Calculated properties

Q: What does HSE06 (partly with r2SCAN force constants) + T-matrix give for Ti on C's site in 3C-SiC (space group F-43m) (charge +2, Ti relaxed off the site, like an interstitial beside a vacancy) (remark: not checked against measurements; the defect's scattering is probably a little low; a charged defect's resonance can depend on the cell's size; from a small supercell, whose images affect the defect strongly)?
A: The lowest resonant phonon-scattering frequency, sharp or broad, from the scattering phase shifts is 5.6 THz.

Task: estimate the r2SCAN + T-matrix result for La_Ga in beta-Ga2O3 (space group C2/m, #12) (Ga_oct site, q = 0) (remark: not checked against measurements).
Answer: lowest resonant phonon-scattering frequency, sharp or broad, from the scattering phase shifts 1.4 THz